K2MgSnO4 (I-4, #82), (100) surface | the study of adsorption in HSE06 (starting from r²SCAN's structures) | ΔE_H* (HSE06): 0.26 eV
CrIr3 (I4/mmm, #139) | DFT (r2SCAN) | V/N: 13.8 Å³ per atom
Ni2GaSi2 (I4/mmm, #139), (112) surface, no spin | DFT (r2SCAN) | surface energy σ: 0.52 J/m^2
TiGe3O8 (C2/m, #12), (20-1) surface | DFT (r2SCAN) | surface energy σ: 0.84 J/m^2
Ca3Ga (Pm-3m) | DFT (r2SCAN) | magnetic moment: 0.20 μB/atom
Cs2TlBiS3 (Pnma) | r²SCAN+rVV10 | shear modulus μ: 5 GPa | Young's modulus: 13 GPa
Cu3O2(O2) (P21/c), (111) surface | r²SCAN+U+rVV10 | surface energy σ: 1.32 J/m^2
NiV2MoO9 (C2/m) | r²SCAN+U+rVV10 | shear modulus μ: 47 GPa | Young's modulus: 115 GPa
YAg4SnSb2Te8 (C2/m, #12), (121) surface, slab: large | BEEF-vdW, on RPBE's structures | ΔE_ads of H* (DFT, BEEF-vdW): 0.28 eV | E_ads of CO (BEEF-vdW): -0.52 eV | BEEF-vdW adsorption energy of H relative to that of CO: 0.79 eV
V2Al5Ge (P-4m2) | DFT (r2SCAN) | maximum on-site magnetic moment: 0.52 μ_B | μ_0M: 0.00 T | magnitude of the spin polarisation P at the Fermi energy: 0.00 % | lowest energy among non-FM spin configurations, referenced to FM: -4.2 meV per magnetic atom
Mn6Ge (P2_1/m, #11) | DFT (r2SCAN) | shear modulus μ: 37 GPa | Young's modulus: 97 GPa
Pd19Ga2Te30Br6 (P-1, #2), scheme: MBD-FI, parts: layers | HSE06+TS (on r²SCAN+rVV10's structures) | exfoliation energy from HSE06 with the Tkatchenko–Scheffler correction: 11.2 meV Å⁻²
ScZr2Ru4Bi (I4/mmm, #139) | r²SCAN+rVV10 | bulk modulus B_0: 191 GPa
KSc8Ta4C8Cl8 (R-3m, #166) | DFT (r2SCAN) | formation energy from the elements: -1.55 eV/atom
CsC5 (C2/m, #12), (001) surface | r²SCAN+rVV10 | surface energy σ: 0.19 J/m^2
K4CuCl5 (P21/m) | DFT (r2SCAN) | bulk modulus B_0: 14 GPa